Computed values

Task: estimate the r²SCAN, of the electrons alone, at long wavelengths result for Ba2ScVO6 (Fm-3m).
Answer: index of refraction 2.421 and birefringence Δn 0.000

Q: What does r²SCAN, of the electrons alone, at long wavelengths give for tetragonal F4In2Mg (I4/mmm)?
A: The index of refraction is 2.021 and the birefringence Δn is 0.105.

Q: What does r²SCAN, of the electrons alone, at long wavelengths give for hexagonal F3HgRb (P6_3/mmc)?
A: The index of refraction is 1.519 and the birefringence Δn is 0.023.

Q: What does PBE, of the electrons alone give for NaBiF4 (P4/mmm)?
A: The index of refraction is 1.667 and the birefringence Δn is 0.182.

Task: estimate the r²SCAN, of the electrons alone, at long wavelengths result for K2Na(SCN)3 (R3c).
Answer: index of refraction 1.579 and birefringence Δn 0.153

Task: estimate the r²SCAN, of the electrons alone, at long wavelengths result for cubic K3O12V3Y2 (Ia-3d).
Answer: index of refraction 1.853 and birefringence Δn 0.000

Q: What does r²SCAN, of the electrons alone, at long wavelengths give for monoclinic sodium beryllium fluoroborate (NaBe2(BO3)F2) (P2_1)?
A: The index of refraction is 1.474 and the birefringence Δn is 0.085.

Q: What does r²SCAN, of the electrons alone, at long wavelengths give for orthorhombic Ni3Rb2S4 (Fmmm)?
A: The index of refraction is 2.486 and the birefringence Δn is 0.661.

Task: estimate the r²SCAN, of the electrons alone result for LuY2ScCl6 (Cm).
Answer: index of refraction 2.558 and birefringence Δn 0.788

Q: What does r²SCAN, of the electrons alone, at long wavelengths give for trigonal B3C3Lu5O18 (P3)?
A: The index of refraction is 1.712 and the birefringence Δn is 0.129.

Task: estimate the r²SCAN, of the electrons alone, at long wavelengths result for olivine-type GeMg2Se4.
Answer: index of refraction 2.447 and birefringence Δn 0.201

Q: What does r²SCAN, of the electrons alone, at long wavelengths give for LiBaCoH6 (Cm)?
A: The index of refraction is 1.892 and the birefringence Δn is 0.071.